{"compound": "C14H16O5", "space_group": "P-1", "method": "r2SCAN+rVV10", "mh* (6° from a) [m₀]": 14, "effective mass of holes at 6° to the ab-plane normal [m₀]": 26}